am-InGaZnO4, Zn atom (bonded to 4 O; 3.39 Å from the defect) at an O vacancy holding one H (charge -1; as H on metal; the missing O was bonded to 3 In and 1 Zn; nearest metals Zn at 1.5 Å, Zn at 1.7 Å, Zn at 1.8 Å, Zn at 2.4 Å and Zn at 3.2 Å) by LAK on r2SCAN geometries (remark: such values missed their lab check; a learned potential made the glass; metals trap two of the electrons, and in HSE06 such forms are almost never as stable as charge +1; includes a lasting rearrangement of the glass) → QCC C_Q for Zn-67 -19.6 MHz